Calculated properties

hybrid DFT (HSE06) predicts that CaLaNi2As2 (space group P-3m1) (remark: without LO-TO splitting) has a highest phonon wavenumber at q = 0 (without LO–TO splitting) of 237 1/cm.
HISS gives CdZnHg2STe3 (space group Amm2) a me* of 0.09 mₑ.